At the r²SCAN level, palladium zirconium fluoride (PdZrF6) (R-3) shows an average volume of palladium atoms by Bader partitioning of 14.9 Å3, an average volume of zirconium atoms by Bader partitioning of 9.9 Å3 and an average volume of fluorine atoms by Bader partitioning of 16.0 Å3.
At the r²SCAN level, intermetallic La2Ga5Al (Amm2) shows an average volume of lanthanum atoms by Bader partitioning of 23.5 Å3, an average volume of gallium atoms by Bader partitioning of 21.8 Å3 and an average volume of aluminum atoms by Bader partitioning of 17.7 Å3.
According to r²SCAN+rVV10, potassium lanthanum neptunium sulfide (K3La2NpS6) (C2/m) has an average volume of potassium atoms by Bader partitioning of 21.3 Å3, an average volume of lanthanum atoms by Bader partitioning of 21.4 Å3, an average volume of neptunium atoms by Bader partitioning of 21.5 Å3 and an average volume of sulfur atoms by Bader partitioning of 35.0 Å3.
According to r²SCAN+U+rVV10, Ca2YbCu2O4Br2 (I4/mmm) has an average volume of calcium atoms by Bader partitioning of 12.7 Å3, an average volume of ytterbium atoms by Bader partitioning of 12.4 Å3, an average volume of copper atoms by Bader partitioning of 10.1 Å3, an average volume of oxygen atoms by Bader partitioning of 11.7 Å3 and an average volume of bromine atoms by Bader partitioning of 34.0 Å3.